First-principles data

Ca-Ta-Ir compound CaTaIr in P4/nmm, tetragonal / r2SCAN / elastic constant C11 182 GPa / elastic constant C12 81.2 GPa / elastic constant C13 58.2 GPa / elastic constant C33 92.5 GPa / elastic constant C44 31.3 GPa / elastic constant C66 47.3 GPa
La-Pt-Ga compound La₂PtGa₈ in P4/mmm, tetragonal / r2SCAN / elastic constant C11 151 GPa / elastic constant C12 33.4 GPa / elastic constant C13 45.7 GPa / elastic constant C33 131 GPa / elastic constant C44 38.6 GPa / elastic constant C66 37.5 GPa
Ti₃C₂Sb in P6₃/mmc, hexagonal / r2SCAN / elastic constant C11 300 GPa / elastic constant C12 132 GPa / elastic constant C13 90.6 GPa / elastic constant C33 301 GPa / elastic constant C44 105 GPa
Cd₂Ge₂AsP₃ in C2, monoclinic / r2SCAN / elastic constant C46 0.6 GPa
wurtzite-kesterite Ag₂ZnSiS₄ / r2SCAN / elastic constant C11 116 GPa / elastic constant C12 49.3 GPa / elastic constant C13 50.5 GPa / elastic constant C22 89.3 GPa / elastic constant C23 54.2 GPa / elastic constant C33 92.5 GPa
HgCd₂SeS₂ in Cmc2₁, orthorhombic / r2SCAN+rVV10 / elastic constant C11 79.8 GPa / elastic constant C12 52.3 GPa / elastic constant C13 44.6 GPa / elastic constant C22 79.5 GPa / elastic constant C23 44.6 GPa / elastic constant C33 91.6 GPa
Mg5Pt6Cu in Immm / r2SCAN / elastic constant C11 223 GPa / elastic constant C12 129 GPa / elastic constant C13 104 GPa / elastic constant C22 170 GPa / elastic constant C23 128 GPa / elastic constant C33 224 GPa
magnesium vanadium oxide MgV₂O₅ in Cmcm, orthorhombic / r2SCAN+U / elastic constant C44 38.4 GPa / elastic constant C55 89.9 GPa / elastic constant C66 16.1 GPa